{"compound": "antipolar Pbca Hf₀.₅Zr₀.₅O₂ (100) slab in vacuum (6 cation layers)", "system": "indexed on a 10.0 × 5.2 × 5.1 Å cell, Hf and Zr in alternate planes, with 1 × (O added as a peroxide) on each face per 27 Å² cell", "method": "PBEsol on r²SCAN+rVV10 geometries", "remark": "not checked against measurements; the bare film is only metastable", "energy change from the bare film (per O added as a peroxide, taking up O2, negative if favorable) [eV]": 0.099}